Simulation summary

Crystal, Space group, Case, Method, Result
TiNbN2, I4_1/amd, "nitrogen-site sulfur, doped with 12.5% sulfur", DFT-PBEsol, lattice constant a 4.395 Å; lattice constant c 8.813 Å; mean distance from the doped site to its 6 nearest neighbours 2.405 Å; change in volume per atom 7.195 %
GeIn2Te4, -, "neutral germanium antisite on the indium site in a sheet, 28-atom supercell, referenced to the pure elements", PET-OMAD-S (machine-learned potential), defect formation energy 0.55 eV
KLaPdO3, C2/m, -, MACE-MPA-0 (machine-learned potential), energy of formation -2.12 eV per atom
Ru2PtNi, P3m1, "(11-20)-oriented surface, 5.4 Å thick layer", DFT (LDA), work function 4.73 eV